First-principles data

## In2 S2 Se3 (space group Cm)
r²SCAN+D3(BJ) results
remark: doubtful
hole conductivity effective mass (directional harmonic mean): 0.685 m0

## RhSbSe4 (space group C2/m)
HSEsol results
calculated min. direct gap: 0.511 eV

## La2GaTe (space group R-3m)
hybrid DFT (HSE06) results
calculated band gap E_g: 0.00 eV

## C₂H₆Hg (space group P2₁/c), at 0.5 gigapascals
r²SCAN+D3(BJ) results
volume per atom: 10.0 Å^3/atom